HSE12s gives Ga-site Fe in tetragonal Ga2AuSe4 [P-42m] (substituted fraction x = 1/8) a density of states within about 0.4 eV of the Fermi level of 0.327 states/eV per atom.
rev-vdW-DF2 predicts that GaSbSeTe2 [Cm] (remark: doubtful: a reported test of magnetic order or of stability may not show what is said of it) has a volume of 31 Å³/atom.
r2SCAN predicts that the (10-10) surface of hexagonal Bi2AuMg6 [P-62m] (film thickness 13.2 Å) has a theoretical band gap of 0.0 eV.
PET-OMAD-S (machine-learned potential) predicts that the (001) surface of tetragonal Sn2Ca4N [I41/amd] (film thickness 14.3 Å) has a surface energy of 0.6 J/m2.